First-principles data

compound; symmetry; functional; result
RbY2InSe4; P-6m2, No. 187; r2SCAN+rVV10; "field gradient Vzz (In) -2.46 ×10²¹ V/m²; field gradient's asymmetry (In) 0.00; quadrupole coupling size (In) 45.9 MHz; highest NQR line (In) 7.66 MHz"
BaYAuSe3; Cmcm, No. 63; r2SCAN+rVV10; "field gradient Vzz (Ba) 1.13 ×10²¹ V/m²; field gradient's asymmetry (Ba) 0.85; quadrupole coupling size (Ba) 6.45 MHz; highest NQR line (Ba) 3.60 MHz; field gradient Vzz (Y) 2.65 ×10²¹ V/m²; field gradient's asymmetry (Y) 0.47"
Cm2SeCl4; C2/c, No. 15; r2SCAN+rVV10; "field gradient Vzz (Se) 3.13 ×10²¹ V/m²; field gradient's asymmetry (Se) 0.20"
SrMgH4; Cmc21, No. 36; DFT (r2SCAN); "field gradient Vzz (Sr) 5.85 ×10²¹ V/m²; field gradient's asymmetry (Sr) 0.28; quadrupole coupling size (Sr) 43.1 MHz; highest NQR line (Sr) 7.14 MHz; field gradient Vzz (Mg) 0.91 ×10²¹ V/m²; field gradient's asymmetry (Mg) 0.92"